First-principles data

crystal; symmetry; theory; result
Ni₂CeMgP₂; P3̄m1; PBEsol; "mean density of states in a window of roughly ±0.2 eV centred on EF 0.596 states/eV per atom; Voigt–Reuss–Hill shear modulus 55.03 GPa; Young's modulus (Voigt–Reuss–Hill average) 140.6 GPa; single-crystal elastic constant C11 268.6 GPa; single-crystal elastic constant C12 106.0 GPa; single-crystal elastic constant C13 79.36 GPa"
AgCo₂Si₄; R3̄m; PET-OMat-S (machine-learned potential); "single-crystal elastic constant C44 12.38 GPa; Hill-averaged Poisson ratio 0.374; polycrystalline longitudinal sound velocity 5.382 km s⁻¹; polycrystalline shear wave velocity 2.417 km s⁻¹; elastic Debye temperature θD 333.3 K"